Computed values

Calculations on an O atom (bonded to 2 Ga and 1 Zn; 3.80 Å from the defect) at an O vacancy holding two H (charge +2; as one H on metal and a hydroxyl; the missing O was bonded to 2 In and 2 Zn; nearest metals In at 1.9 Å, In at 2.1 Å, Zn at 2.4 Å, Zn at 3.1 Å and Ga at 3.6 Å) in low-density amorphous structure of InGaZnO4 at 5.53 grams per cubic centimetre with r2SCAN (remark: not checked against measurements; a learned potential made the glass; without the cell's charged background, about 0.2 eV higher per unit of positive charge; with the core hole its sign may differ) yield a ΔEB(O 1s, initial state) with respect to the pristine-film O average of 0.29 eV and a defect-induced initial-state shift in the O 1s binding energy of the same atom of -0.05 eV.